First-principles data

r²SCAN predicts that In_Al in rhombohedral LaAlO3 [R-3c, no. 167] has a shortest In–O bond length, q = +1 of 2.05 Å, an In dopant offset from the lattice site at q = +1 of 0.02 Å, a shortest In–O bond length, q = 0 of 2.06 Å and an In dopant offset from the lattice site at q = 0 of 0.00 Å.